Computed values

* rhombohedral Na2BiVO6 (space group R3, rhombohedral), on the lattice of Na2BiNbO6: DFT (PBE) average electron effective mass 1.40 m0
* trigonal palladium thiophosphate (space group P-3m1, trigonal), -0.5% biaxial strain in the (0001) plane: PBE+D3(BJ) average electron effective mass 1.08 m0
* triclinic ordered GeS0.25Se0.75 (space group P-1, triclinic): DFT (PBE) average electron effective mass 0.24 m0
* monoclinic Ta3VO10 (space group Pm, monoclinic), +2% biaxial strain in the (001) plane, other dimensions held: GLLB-SC (remark: doubtful) average electron effective mass 3.79 m0
* tetragonal BaPbHf2O6 (space group P4/mmm, tetragonal), at 5 GPa: r²SCAN+rVV10 average electron effective mass 0.79 m0
* hexagonal lithium iodide, -0.75% biaxial strain in the (0001) plane: DFT (PBEsol) average electron effective mass 0.33 m0
* rhombohedral ordered ZnS0.8Se0.2 (space group R3m, rhombohedral), -0.75% uniaxial strain along [11-20]: DFT (PBE) average electron effective mass 0.15 m0
* orthorhombic ordered W0.5Mo0.5Se2 (space group Pmma, orthorhombic): GFN1-xTB (tight binding) (remark: doubtful: it relaxed to a cell whose proportions differ from the given one's by over 8%) average electron effective mass 0.76 m0